Calculated properties

Compound & Symmetry & Functional & Result \\
\hline
orthorhombic Ge$_{3}$O$_{8}$Ti & Pmmm, orthorhombic & LDA & calculated E$_{gap}$ 1.20 eV \\
monoclinic AlO$_{4}$V & C2/m, monoclinic & r2SCAN & a 11.66 angstrom; length of lattice vector b 3.601 angstrom; lattice parameter c 6.371 angstrom; mass per unit volume 3.701 g/cm^3; nearest-neighbor distance averaged over all atoms 1.755 angstrom; cell angle beta (conventional cell) 107.9 deg \\